Computed values

* trigonal Ga6Se5S (P3m1), V_{Ga}^0 defect (site 6 of 6), 36-atom cell, from the pure elements: HSE06+D3(BJ) (remark: doubtful: it includes the strain energy of another functional's geometry) defect formation enthalpy ΔHf 3.36 eV
* CsCaMnCl6 (C2), (100) surface, 6.9 Å film: HSE06 largest local spin magnetic moment μ_spin 3.775 μB
* AsP, sheet: LDA (remark: doubtful) E_vac − E_CBM 4.44 eV
* cubic Sc2CrH6 (Fm-3m), vanadium substituting for Cr, 1 in 4: r2SCAN+rVV10 (remark: doubtful: the run may have ended in a false, metastable or unconverged electronic or spin state) calculated maximum gap around the Fermi energy 0.321 eV, calculated energy gap between occupied and unoccupied states 0.000 eV
* orthorhombic HfGa2 (Cmmm), (1 0 0) facet, 5.9 Å film: PBEsol density of states N(E) averaged over approximately EF ± 0.2 eV 0.571 states/eV per atom
* monoclinic Y3Sc3In2N8 (Pm), V_{In}^0 defect (site 2 of 2), 32-atom cell: r2SCAN mean radial displacement of the defect's first coordination shell (positive outward) 0.132 angstrom, greatest distance moved by any host atom 0.167 angstrom
* orthorhombic Hf5ZrP2As2 (Amm2): MS0 (remark: doubtful: it includes the strain energy of another functional's geometry) ΔH_mix relative to Hf3PAs (Cmcm) and Zr3PAs (Cmcm) 7.828 meV per atom
* orthorhombic Hf3TaC2N2 (Cmmm), V_{Hf}^0 defect (next to 2 C and 4 N), 32-atom cell, from the pure elements: vdW-DF3-opt1 (remark: doubtful: it includes the strain energy of another functional's geometry) defect formation enthalpy ΔHf 3.52 eV